First-principles data

Formula & Symmetry & Case & Functional & Remark & Result \\
\hline
Al2PAs & P3m1 & neutral As vacancy (site 2 of 2), 32-atom cell & PBEsol+D3(BJ) & doubtful: the moment doesn't fit the electron count, so bands are partly filled on this k-mesh & total spin magnetic moment of the cell 0.779 μB; highest spin moment of any atom 0.046 μB \\
zinc-blende AlAs & F-43m & neutral Al-on-As antisite, 32-atom cell & DFT-LDA & doubtful: the moment doesn't fit the electron count, so bands are partly filled on this k-mesh & total spin magnetic moment of the cell 0.885 μB; highest spin moment of any atom 0.086 μB \\
MgZn2O3 & P3m1 & N substituting for O (next to 3 Mg and 1 Zn), 1 in 12 & GGA-PBEsol & - & total spin magnetic moment of the cell 1 μB; highest spin moment of any atom 0.470 μB \\
NbOCl3 & P-421m & N substituting for O, 25% N & GGA-PBEsol & - & total spin magnetic moment of the cell 1 μB; highest spin moment of any atom 0.910 μB \\
ClLi & R-3m, No. 166 & S-for-Cl substitution (SCl), 3.7% S-doped, under +1% (111) epitaxial strain & PBE+D3(BJ) & - & total spin magnetic moment of the cell 1 μB; highest spin moment of any atom 0.463 μB \\
α-quartz BeF$_2$ & - & O-for-F substitution (OF), 5.56% O substitution & GGA-PBEsol & - & total spin magnetic moment of the cell 1 μB; highest spin moment of any atom 0.652 μB \\
AlGaN$_2$ & P3m1, No. 156 & neutral Ga vacancy defect (VGa), periodic cell with 36 atoms & r²SCAN & doubtful & total spin magnetic moment of the cell 3 μB \\
GeSi & Pmma, No. 51 & neutral Si vacancy defect (VSi), periodic cell with 32 atoms & GGA-PBE & doubtful & total spin magnetic moment of the cell 0.138 μB; highest spin moment of any atom 0.010 μB \\
Mg$_4$O$_5$Zn & C2/m, No. 12 & Li-for-Mg substitution (LiMg) (site 1 of 2), 12.5% Li substitution & PBE+D3(BJ) & doubtful: the moment doesn't fit the electron count, so bands are partly filled on this k-mesh & total spin magnetic moment of the cell 0.900 μB; highest spin moment of any atom 0.155 μB \\
F$_4$InTi & P-43m, No. 215 & neutral In vacancy defect (VIn), periodic cell with 24 atoms & GGA-PBEsol & - & total spin magnetic moment of the cell 3 μB; highest spin moment of any atom 0.473 μB \\
orthorhombic perovskite AlO$_3$Sc & - & As-for-O substitution (AsO) (site 1 of 2), 8.33% As substitution & GGA-PBEsol & doubtful & total spin magnetic moment of the cell 0.488 μB; highest spin moment of any atom 0.121 μB \\
NbO$_8$TaY$_2$ & C2, No. 5 & neutral interstitial Nb ($\mathrm{Nb_{i}}$), periodic cell with 24 atoms & DFT-LDA & - & total spin magnetic moment of the cell 0.994 μB; highest spin moment of any atom 0.200 μB \\